{"compound": "Cs2UBr6 (dicesium uranium hexabromide)", "space_group": "No. 225", "system": "tantalum dopant on a uranium site, 1/4 substitution", "method": "GGA-PBEsol", "remark": "doubtful", "substitution energy [eV]": 1.81}